Calculated properties

- Cu2TlAlSe4 [Ama2]: MACE-MPA-0 (machine-learned potential) bulk modulus 47 GPa